Simulation summary

- HfMnSi (space group Pnma), (101) surface, ending in HfSi over Hf: DFT-r2SCAN outer atoms move out from slab middle (Si) 0.03 Å, outer atoms move out from slab middle (Hf) -0.14 Å
- Li$_2$O$_2$ (space group #189), interstitial hydrogen atom (H$_{\mathrm{i}}$): r2SCAN with HSE06 band edges (remark: further charges may be stable) transition level above valence band (0/-1) 1.55 eV, transition level below conduction band (0/-1) 2.68 eV
- Ti$_2$Ir$_2$BiAs (space group #6): DFT-r2SCAN energy of formation -0.73 eV per atom
- V2FeGe (space group Ama2), (001) surface, ending in Ge over V and, on the other side, ending in Fe over V: DFT-r2SCAN mean surface energy 2.25 J/m², mean tensile surface stress averaged over directions 2.0 N/m
- CaAu$_5$ (space group #216), neutral missing gold atom (VAu), Wyckoff 4c, x = 0.25, y = 0.25, z = 0.25, gold-rich: DFT-r2SCAN unrelaxed formation energy 0.43 eV
- CdIn$_2$S$_4$ (space group #227), (100) slab, a half-occupied layer of Cd termination above 2 S, from the bulk band edges: DFT-HSE06 ionization potential 6.75 eV
- zinc-blende GeSi (space group F-43m), interstitial Mn: r2SCAN with HSE06 band edges emission width at 300 K (hole capture at charge 0) 0.20 eV
- MgZrN$_2$ (space group #166), erbium-for-zirconium substitution (ErZr): DFT-HSE06 (remark: 4f levels left out) transition level above valence band (0/-1) 0.00 eV, transition level below conduction band (0/-1) 2.04 eV